the gas-phase dissociative ionization e⁻ + HfO2 → HfO + O⁺ + 2 e⁻ by r2SCAN-D4//ωB97X-D3(BJ) (remark: not checked against measurements) → thermodynamic threshold (T = 0 K) 19.70 eV
an isolated pair of neutral Na and P atoms, lowest electronic state found, spin-unrestricted by scalar-relativistic r2SCAN → spin-squared expectation value ⟨S²⟩ at 1.4 Å 0.00, spin-squared expectation value ⟨S²⟩ at 1.5 Å 0.00, spin-squared expectation value ⟨S²⟩ at 1.6 Å 2.01, spin-squared expectation value ⟨S²⟩ at 1.8 Å 2.01, spin-squared expectation value ⟨S²⟩ at 2 Å 2.01, spin-squared expectation value ⟨S²⟩ at 2.2 Å 2.02
gaseous BMe(NMe3), name: methyl(trimethylamine)boron by PBE0-D3(BJ)//ωB97X-D3(BJ) (remark: not checked against measurements) → ionization energy without geometry relaxation 5.59 eV, IE_ad 5.03 eV
amorphous Al2O3 with 7.2 F per nm², surface Al atom (bonded to F and 4 O, and to N of the adsorbate; 1.7 Å below the adsorbate-free surface's top heavy atom) beside intact adsorbed HNMe2, coverage 0.90 per nm² by r2SCAN ΔSCF on r2SCAN+rVV10 geometries (remark: its lab check passed, but had no case like this; one small patch, and a learned potential made the glass; the surface is metastable, as it has a lower form; its calibration, in a metal, may not carry over) → Al 2p3/2 XPS peak position on a binding-energy scale zeroed at the adsorbate-free surface's vacuum level and calibrated with one measured line 81.59 eV
reactant complex of the gas-phase oxidative addition Ru(chd)(CO)2 + HCl → RuH(chd)Cl(CO)2, singlet; chd: 1,3-cyclohexadiene by ωB97M-V//ωB97X-D3(BJ) (remark: not checked against measurements) → enthalpy change from the free reactants at 298 K -41.6 kJ/mol
carbon incorporated interstitially at the coincidence phase boundary between (111)-oriented Al3Sc and N-terminated, (111)-oriented TiN, one solute atom per 0.87 nm², matched at 1:4 surface cells, rotated by 0°, TiN strained by -3.4% and -3.4% by DFT-r2SCAN (remark: not checked against measurements; an idealized interface, with no sites tried inside the TiN; the conductor would break within itself first) → energy to move a solute from an interstitial site in bulk Al3Sc to the Al3Sc fracture surface (negative if bound) -0.68 eV
threefold-coordinated Si atom bonded to two Ge and one Si close to the interface between a HfO2/SiO2 bilayer and Si0.75Ge0.25(001) epitaxially strained to Si, 0.6 Å into the Si0.75Ge0.25 from interface 4, the lower (001) face of Si0.75Ge0.25 against SiO2 by DFT-HSE06 (remark: one site in one model; one charge is only metastable; this method failed its lab check on Si and SiC) → (+1/0) charge transition level above the VBM of Si0.75Ge0.25 -0.30 eV, Ec − E(+1/0), Si0.75Ge0.25 1.22 eV, (+1/0) charge transition level above the VBM of amorphous HfO2 3.20 eV, CTL (+1/0) depth below the a-HfO2 CBM 2.36 eV, (+1/0) charge transition level above the VBM of amorphous SiO2 3.77 eV, CTL (+1/0) depth below the a-SiO2 CBM 3.70 eV
free pair of neutral oxygen and sodium atoms, lowest electronic state found, classical scattering by the repulsive part of the potential, by centre-of-mass energy by scalar-relativistic CCSD(T) (remark: not checked against measurements; less sure, as one determinant describes the pair poorly) → diffusion cross section at 100 eV 1.67 Å², diffusion cross section at 300 eV 0.870 Å², diffusion cross section at 1000 eV 0.380 Å², diffusion cross section at 3000 eV 0.140 Å²
clean Cu(111), C atom (bonded to 3 H and Si; one of 3 alike) of intact adsorbed SiMe3(NMe2), coverage 1.14 per nm² by r2SCAN on r2SCAN+rVV10 geometries (remark: the hole is probably overscreened in this small cell) → Bader atomic charge q(C) in the core-hole final state, hole charge counted -1.46 e, extra electrons in the adsorbate's Bader volumes with the core hole relative to the ground state (overestimate of charge transfer) 0.35
clean Ni(110) surface after uptake of 8.8 H atoms/nm², 0.68 nm² cell by rev-vdW-DF2//r2SCAN+rVV10 (remark: its electronic state is in doubt; r2SCAN+rVV10 missed its lab check on level shifts) → E_vac − EF 4.90 eV, ΔΦ relative to the unmodified surface 0.12 eV
hydroxylated MgO(111), with 13.1 bridging OH per nm², reaction O-H* + InMe3 → O-InMe2* + CH4 (first ligand exchange), 0.91 nm² cell by r2SCAN+rVV10 → ZPE contribution to Ea (from the adsorbed state) -0.15 eV, ΔZPE (separated reactants → transition state) -0.11 eV, zero-point correction to the adsorption energy of the unreacted molecule 0.04 eV, zero-point contribution to the reaction energy, with reactants and products each at infinite separation -0.02 eV
palladium at the coincidence-lattice interface of copper (111) with the nitrogen-terminated (0001) face of WC-type TaN, one solute atom per 0.66 nm², matched at 4:3 surface cells, rotated by 30°, TaN strained by -0.6% and -0.6% by RPBE (remark: not checked against measurements; an idealized interface, with no sites tried inside the TaN) → E_seg,min (from a bulk Cu substitutional site, negative if bound) -0.05 eV